Calculated properties

RPBE run on HfN (hafnium nitride) (Fm-3m, #225), (110)[1-10] shear loading, all other σ_ij = 0 (remark: the same calculation in r2SCAN missed its lab check; in r2SCAN an instability sets in before the peak) finished: theoretical shear strength at the first true-stress peak = 22.2 GPa
r2SCAN run on Na atom inserted into amorphous TiB2, geometry-optimized from the largest cavities, site average (remark: not checked against measurements; a learned potential made the glass; an estimate, as the glass settled further at some sites; the glass settled further at some sites) finished: solution energy referenced to bulk Na = 1.19 eV
harmonic transition-state theory on RPBE//rev-vdW-DF2 run on the reaction Ru(PhEt)(chd)* → Ru(PhEt)* + chd* on Ru(10-15), PhEt: ethylbenzene, chd: 1,3-cyclohexadiene (remark: an adsorbate's ring lies on the surface, and has nearly left its metal) finished: log10 of the reverse rate constant in s⁻¹ at 300 °C, per site at unit coverages = -0.2
r2SCAN ΔSCF run on amorphous In-Ga-Zn oxide (In:Ga:Zn = 1:2:1), Zn atom (with a share of the trapped electrons; neighbours O at 1.97, 2.03 and 2.28 Å; nearest metal Ga at 2.36 Å; 2.78 Å from the defect) at interstitial H (charge -1; as a hydroxyl; nearest metals Zn at 2.2 Å, Ga at 2.2 Å, In at 2.7 Å, Zn at 2.8 Å and Ga at 3.1 Å) (remark: not checked against measurements; a learned potential made the glass; metals trap two of the electrons, and in HSE06 such forms are almost never as stable as charge +1; without the cell's charged background, about 0.2 eV higher per unit of positive charge) finished: Zn 2p XPS binding energy shift vs. the mean over Zn atoms in the defect-free film = -0.04 eV